Computed values

We ran r2SCAN+rVV10 on one He atom in silicon-rich hydrogenated amorphous silicon nitride (SiN:H) with 13% H (modelled as Si52N56H16) (at one cell's lowest site, centred 2.52 Å from the nearest atom of the undisturbed glass, closest contact He to H 2.56 Å, at rest) (remark: the glass is a bond-switching model) and found that its Bader charge of He is -0.02 e, its largest displacement of an atom of the glass is 0.04 Å and its strain energy of the glass is 0.00 eV.

When one He atom in glassy LaAlO3 (at one cell's bottleneck, in a ring of 1 Al, 3 La and 4 O atoms, centred 1.21 Å from the nearest atom of the undisturbed glass, closest contact He to O 2.15 Å, at the transition state) is calculated with r2SCAN+rVV10 (remark: a learned potential made the glass; bonds of the glass change; the top is approximate, as no saddle converged), the Bader charge of He is -0.04 e, the largest displacement of an atom of the glass is 1.24 Å, the strain energy of the glass is 0.44 eV and the strain energy that stays once the gas is removed is 0.04 eV.